DFT results

Within DFT (LDA), the neutral point defect V_Ge (site 11 of 15) in CGe15 [P1] (calculated in a cell of 32 atoms) is found to have a density of states within about 0.4 eV of the Fermi level of 0.187 states/eV per atom.